crystal & case & functional & remark & energy relative to the bulk rutile (P42/mnm) phase and free HCl and H2O at 0 K [meV per cation] & bulk energy of the corresponding polymorph with respect to rutile (P42/mnm) [meV per cation] \\
\hline
a free-standing (001) film of 6 cation layers cut from anatase (I41/amd) TiO2 & 2×2 cell, with 1 × (O replaced by 2 Cl) on each face per 57 Å² cell & r2SCAN on r2SCAN+rVV10 geometries & not checked against measurements; these methods wrongly put other TiO2 phases below rutile & 164.7 & -42.5 \\